BaTl2S2 (#166); rVV10; K_0 29 GPa
MnFeAs (#216); LDA; electronic density of states near the Fermi level (within about 0.2 eV) 0.933 states/eV per atom; average Fermi velocity 1.640 10⁵ m/s; spin polarization around the Fermi energy 98.15 %; maximum site-projected spin moment 2.194 μ_B [measured: MnFeAs (tetragonal, P4/nmm): ordered moment = 3.6 μB (for Mn, 290 K)]
TiV5Mn4 (#123); r2SCAN; electronic density of states near the Fermi level (within about 0.2 eV) 0.486 states/eV per atom
AgCuIn4 (#69), Pd atom occupying a Cu lattice site (Pd(Cu)), 1 out of 4; HSE06; electronic density of states near the Fermi level (within about 0.4 eV) 0.330 states/eV per atom
Ba3ZrCr2O9 (#164), neutral O vacancy (V(O)) (next to 2 Cr), 30-atom simulation cell, with respect to the elemental phases; r2SCAN; defect formation enthalpy ΔH_f 2.6 eV
Nb4ZnAlC2 (#187), W atom occupying a Nb lattice site (W(Nb)) (site 1 of 2), 1 out of 16; HSE12s; electronic density of states near the Fermi level (within about 0.4 eV) 0.370 states/eV per atom
CaMgMo2O8 (#89); HSE06 (remark: doubtful: the cell and its end members may not have kept one structure); formation energy referenced to the P4/nbm phases of CaMoO4 and MgMoO4 22.60 meV atom⁻¹
BaCu2Ga5(010) slab (#71), 14.2 Å slab; r2SCAN+SOC; work function φ 3.9 eV